The band of the bend of SiH bonded to three Si (4 modes per cell) at the reacting site before the step Si-H* + MoO2Cl2 → Si-MoO2Cl* + HCl on Si(100)-(2×1), with one H on each dimer atom (1.2 nm² cell) was studied in rev-vdW-DF2 (remark: not checked against measurements), where its IR intensity per cell from the dynamic dipole normal to the surface equals 0.4 km/mol.